DFT results

tetragonal GeSi3 (P-4m2, no. 115), interstitial boron, chemically ordered alloy
functional: DD-RSH-CAM
remark: this charge state isn't settled
nearest-neighbor B-Si distance (charge state -1): 1.98 angstrom

zinc-blende GeSi, interstitial boron
functional: hybrid DFT (HSE06)
remark: this charge state isn't settled
nearest-neighbor B-Si distance (charge state -1): 1.98 angstrom